Computed values

gamma-Fe2SiO4 (Fd-3m), Nb substituting for Si, 1 in 4
functional: DFT-PBE
DOS near EF (about ±0.4 eV): 0.332 states/eV per atom
spin polarization around the Fermi energy: -99.92 %
total magnetization of the cell: 31 μB
highest spin magnetic moment among all atomic sites: 3.455 μB

α-SnO, atomically thin sheet, layer number N = 1
functional: PBEsol+D3(BJ)
electron affinity: 2.28 eV
lab value: SnO (P4/nmm): electron affinity = 3.8 eV (printed film about 4 nm thick, UPS)

Mg2Zn2S3Se (Pmm2, no. 25)
functional: DFT-r2SCAN
formation energy: -1.26 eV/atom

ε-Cu3Sn (Pmmn)
functional: DFT (LDA)
DOS near EF (about ±0.2 eV): 0.257 states/eV per atom

antifluorite Li2Te (Fm-3m), As substituting for Te, 6.25% As
functional: DFT (LDA)
computed widest band gap in the vicinity of the Fermi level: 2.118 eV
computed energy gap between occupied and unoccupied states: 0.000 eV

CdZnSeTe (R3m, no. 160), neutral Cd_Zn center, 28-atom host supercell, chemical potentials taken from the elemental phases
functional: DFT-PBEsol
ΔEf: 0.17 eV

Cu2SeO5 (C2/m, no. 12)
functional: DFT-PBE
mass per unit volume: 4.438 g cm⁻³
mean NN distance: 1.774 Å
unit-cell parameter a: 9.633 Å
lattice parameter b: 6.550 Å
cell parameter along the c axis: 8.101 Å
conventional unit cell angle β: 123.1 deg

Ta3NbN4O4 (Cm, no. 8), Ti_Ta center (site 1 of 3), 1-in-12 replacement
functional: DFT-PBEsol
total magnetization of the cell: 0.994 μB
highest spin magnetic moment among all atomic sites: 0.092 μB

PbSn4Se5 (I4/mmm, no. 139)
functional: DFT-PBE
formation energy: -0.46 eV/atom

TiSnS2Te2 (P3m1), neutral Ti vacancy, 24-atom cell
functional: DFT (LDA)
DOS near EF (about ±0.4 eV): 0.426 states/eV per atom

Be4TeO7 (F-43m), B substituting for Be, 1 in 16
functional: DFT-PBE
unit-cell parameter a: 7.675 Å
avg. dopant–NN distance (4 neighbors): 1.509 Å
relative change in volume per atom: 0.627 %

TaAsO5 (C2/c, no. 15)
functional: DFT-r2SCAN
V/N: 13.6 Å³/atom

3C-AlN, (110) slab, d_slab = 7.8 Å
functional: PBE+D3(BJ)
electron affinity: 3.22 eV
lab value: AlN (phase not stated): electron affinity = 1.9 eV (clean surface, approximate)

InGa4AlN6 (P3m1, no. 156), neutral V_N center (site 2 of 6), 36-atom host supercell, chemical potentials taken from the elemental phases
functional: SevenNet-0 (machine-learned potential)
ΔEf: 4.00 eV

InGaSSe (Cm), sheet, 1 layer
functional: PET-OMAD-S+D3(BJ) (machine-learned potential)
formation energy: -0.46 eV/atom

Ca5Si3 (Fmmm), Al substituting for Si (8-fold site), 1 in 12
functional: DFT-r2SCAN
remark: doubtful
DOS near EF (about ±0.4 eV): 0.380 states/eV per atom